Calculated properties

Compound; Case; Theory; Remark; Initial-state O 1s BE shift due to the defect for the atom with the lower of 2 distinct values 2.8 Å from its center [eV]; Initial-state O 1s BE shift due to the defect for the atom with the higher of 2 distinct values 2.8 Å from its center [eV]; Initial-state N 1s BE shift due to the defect for the atom with the lower of 2 distinct values 3.0 Å from its center [eV]; Initial-state N 1s BE shift due to the defect for the atom with the higher of 2 distinct values 3.0 Å from its center [eV]; Initial-state O 1s binding energy shift due to the defect, for a single atom 3.1 Å from the defect centre [eV]; Defect-induced initial-state Si 2p binding-energy shift for one atom 3.2 Å from the defect center (3rd highest value among 3 site types at that distance) [eV]
SiO2/Si3N4 interface; "O vacancy (charge +2; 1.4 Å into the amorphous SiO2 from the interface; nearest its centre are Si at 2.3 Å, N at 2.4 Å and O at 2.5 Å) in a stack"; PBEsol on HSE06 geometries; "atoms' shifts narrowly missed their lab check; one small model of the interface"; 1.01; 1.10; 1.27; 1.51; 0.92; 0.92